Simulation summary

PET-MAD-S 1.6+D3(BJ) (machine-learned potential) gives monoclinic KCN (Cc, monoclinic) (at a pressure of 1 GPa) (remark: doubtful: it relaxed to a cell whose proportions differ from the given one's by over 8%) a volume of 21 A^3/atom.
GGA-PBEsol gives Nb6C5N (P-31m) (-0.5% biaxial strain in the (0001) plane) a density of states within about 0.4 eV of the Fermi energy of 0.429 states/eV per atom, a strain energy of 1.309 meV/atom and a ⟨σ∥⟩ (tension positive) of -3.191 GPa.